PBEsol + Boltzmann transport with a constant mean free path run on InLa₂Ge₂ (space group P4/mbm, #127), r²SCAN geometry (remark: the same calculation in r2SCAN missed its lab check; the mean Hall coefficient's sign depends on the scattering that is assumed; so anisotropic that a polycrystal's value can lie far from the mean) finished: apparent carrier concentration from the magnitude of the mean Hall coefficient at 295 K = 4.51 ×10²² cm⁻³, μH/λ at 295 K (mean free path λ in nm) = 0.598 cm²/Vs
HSE06 + Boltzmann transport with a constant mean free path run on TlPd₃H (space group Pm3̄m, #221), r²SCAN geometry (remark: the same calculation in r2SCAN missed its lab check; the mean Hall coefficient's sign depends on the scattering that is assumed) finished: apparent carrier concentration from the magnitude of the mean Hall coefficient at 295 K = 17.0 ×10²² cm⁻³, μH/λ at 295 K (mean free path λ in nm) = 0.0777 cm²/Vs
PBEsol + Boltzmann transport with a constant mean free path run on Al (aluminium), r²SCAN geometry (remark: the same calculation in r2SCAN missed its lab check) finished: apparent carrier concentration from the magnitude of the mean Hall coefficient at 295 K = 15.2 ×10²² cm⁻³, μH/λ at 295 K (mean free path λ in nm) = 0.814 cm²/Vs
LAK + Boltzmann transport with a constant mean free path run on Zr₅Te₄ (space group I4/m, #87), r²SCAN geometry (remark: the same calculation in r2SCAN missed its lab check) finished: apparent carrier concentration from the magnitude of the mean Hall coefficient at 295 K = 4.71 ×10²² cm⁻³, μH/λ at 295 K (mean free path λ in nm) = 0.526 cm²/Vs